crystal; case; theory; assigned motion's contribution to the vibrational band [%]
alpha-cristobalite SiO₂ (101) surface carrying 4.9 × 10¹⁴ single silanols/cm²; "band of the bend of CH bonded to two C and Hf (mixed with the C-C stretch of CH bonded to two C and Hf; the 3rd highest in wavenumber of 6 such; 2 modes per cell) at the reacting site before the step O-Hf(C5H5)(NMe2)(OH)* + H2O → O-Hf(C5H5)(OH)2* + HNMe2 (earlier: HfCp(NMe2)3 binds at O-H and loses NMe2 as HNMe2, then H2O replaces the grafted group's NMe2 with OH, releasing HNMe2), 1.6 nm² per periodic cell"; r²SCAN+rVV10; 77